Calculated properties

- Ge1 Ru4 Si1 (P4/mmm, no. 123): rev-vdW-DF2 formation energy from the elements 0.12 eV atom⁻¹
- AgCuAl2S2Te2 (C2): hybrid DFT (HSE06) formation energy from the elements -0.67 eV atom⁻¹
- Hf1 In1 Li1 Pt1 (F$\bar{4}$3m, no. 216): r²SCAN+rVV10 formation energy from the elements -0.84 eV atom⁻¹
- Al3 As1 B1 Sb3 (R3m, no. 160): DFT (r2SCAN) formation energy from the elements -0.07 eV atom⁻¹
- Au6TeSe6 (R-3m): SevenNet-l3i5 (machine-learned potential) formation energy from the elements 0.04 eV atom⁻¹
- Cs1 Li2 Rb1 S2 (P4mm, no. 99): PET-OMat-S (machine-learned potential) formation energy from the elements -1.19 eV atom⁻¹
- Au1 Co1 Ni1 (I4mm, no. 107): SCAN (remark: doubtful: it includes the strain energy of another functional's geometry) formation energy from the elements 0.07 eV atom⁻¹
- F2 H4 K2 Mg1 Zn1 (I4/mmm, no. 139): PBEsol+D3(BJ) formation energy from the elements -1.15 eV atom⁻¹
- HfInSe (P4/nmm): MACE-MPA-0 (machine-learned potential) formation energy from the elements -0.57 eV atom⁻¹
- V2W3C5 (Amm2): MACE-MPA-0 (machine-learned potential) formation energy from the elements -0.17 eV atom⁻¹
- Cl2 Cs4 O1 (I4/mmm, no. 139): SevenNet-l3i5 (machine-learned potential) formation energy from the elements -1.53 eV atom⁻¹
- Ba2 Mn1 O6 Zr1 (Fm$\bar{3}$m, no. 225): vdW-DF (remark: not the ground state; doubtful: it includes the strain energy of another functional's geometry) formation energy from the elements -3.01 eV atom⁻¹
- Bi1 Na3 Se4 (I$\bar{4}$2m, no. 121): MACE-MPA-0 (machine-learned potential) formation energy from the elements -0.60 eV atom⁻¹
- BaMnP (P4/nmm): optB88-vdW formation energy from the elements -0.76 eV atom⁻¹
- In2B5N6P (R3m): MS-B86bl formation energy from the elements 0.06 eV atom⁻¹
- In3AlAsSb3 (Cm): PBEsol+D3(BJ) (remark: doubtful: it includes the strain energy of another functional's geometry) formation energy from the elements -0.02 eV atom⁻¹
- K3Na3H4F2 (Cm): DFT (r2SCAN) formation energy from the elements -1.12 eV atom⁻¹
- LiTl4F5 (I4/m): r²SCAN+rVV10 formation energy from the elements -2.15 eV atom⁻¹
- Fe3 Mn5 N2 (I4/mmm, no. 139): MS-B86bl formation energy from the elements -0.05 eV atom⁻¹
- Hf2 S5 Se1 Ti1 (Cm, no. 8): r²SCAN+D3(BJ) formation energy from the elements -1.73 eV atom⁻¹
- BaSrCdB2O6 (Cm): SCAN+rVV10 formation energy from the elements -2.79 eV atom⁻¹
- C2 Mo1 W1 (Amm2, no. 38): DFT (r2SCAN) formation energy from the elements -0.22 eV atom⁻¹
- Ag6 Au2 Se1 Te3 (R3, no. 146): hybrid DFT (HSE06) formation energy from the elements -0.15 eV atom⁻¹
- Ti2MoSi (Ama2): PET-MAD-S 1.6 (machine-learned potential) formation energy from the elements -0.53 eV atom⁻¹